Q: What does r2SCAN+U+rVV10 give for NiPt(NH3)4(C2O4)2·4H2O (I222, No. 23)?
A: The E_form is -0.9 eV/atom.

Q: What does r²SCAN give for Y3PdPt2 (Cmmm, No. 65)?
A: The bandwidth of hyperbolic dispersion is 0.00 eV and the interband ε2 averaged over 800–2500 nm is 8.9.

Q: What does r²SCAN give for SrCaGe4 (Immm, No. 71)?
A: The bandwidth of hyperbolic dispersion is 0.40 eV and the interband ε2 averaged over 800–2500 nm is 21.

Task: estimate the r²SCAN result for Ba3Bi2ScO9 (P-3m1).
Answer: ρλ along the worst axis 160 ×10⁻¹⁶ Ω m²